{"formula": "amorphous In-Ga oxide (In:Ga = 2:1)", "case": "O atom (bonded to 4 In; to 4 In and 1 Ga without the defect; 2.57 Å from the defect) at an O vacancy holding two H (charge 0; as two H on metals; the missing O was bonded to 1 In and 2 Ga; nearest metals Ga at 2.0 Å, Ga at 2.1 Å, In at 2.4 Å, In at 2.9 Å and Ga at 3.6 Å)", "xc": "r2SCAN meta-GGA", "remark": "not checked against measurements; a learned potential made the glass; with the core hole its sign may differ", "initial-state O 1s binding-energy shift (relative to its element's mean in the defect-free film) [eV]": -0.55, "initial-state O 1s binding-energy shift (relative to the same atom without the defect) [eV]": -0.12}
{"formula": "hydroxylated monoclinic HfO2(-111) with 2.3 terminal OH and 2.3 bridging OH per nm², after 3.1 exchanges per nm² of OH for Cl", "case": "one impact of a neutral 25 eV Ar atom, perpendicular incidence, aimed 0.1 Å off the highest Hf atom, path 1.87 Å from O (at the top) and 0.10 Å from Hf (1.0 Å below the top), substrate at 0 K, at maximum force on the projectile", "xc": "PBEsol on r²SCAN geometries", "remark": "not checked against measurements; one trajectory, not a mean", "potential energy (relative to the slab at rest and the projectile far away) [eV]": 19.16}
{"formula": "diamond cubic silicon", "case": "S–Sb complex (S_Si–Sb_Si), energetically preferred configuration in each charge state", "xc": "HSE06 hybrid DFT", "change in formation energy at a hydrostatic volume change of -1.5% (charge +1, Fermi level at the valence band top) [meV]": 94, "change in formation energy at a hydrostatic volume change of +1.5% (charge +1, Fermi level at the valence band top) [meV]": -95, "change in formation energy at -2% biaxial strain in the (001) plane in the most favourable orientation (charge +1, Fermi level at the valence band top) [meV]": 220, "change in formation energy at +2% biaxial strain in the (001) plane in the most favourable orientation (charge +1, Fermi level at the valence band top) [meV]": -18, "change in formation energy at -1% strain under uniaxial stress along [110] in the most favourable orientation (charge +1, Fermi level at the valence band top) [meV]": 61, "change in formation energy at +1% strain under uniaxial stress along [110] in the most favourable orientation (charge +1, Fermi level at the valence band top) [meV]": -50}
{"formula": "clean AlSb (110) facet", "case": "reaction Zn(CH3)2(g) → ZnCH3* + CH3* (dissociative adsorption; ZnCH3 goes to the Sb atom and CH3 to the Al atom) at two bonded surface atoms (bare Al and bare Sb), surface cell area 1.61 nm²", "xc": "ωB97M-V//r²SCAN+rVV10", "remark": "not checked against measurements", "adsorption energy before reaction (negative if bound) [eV]": -1.04, "reaction energy (from the separated reactants to the product) [eV]": -1.62}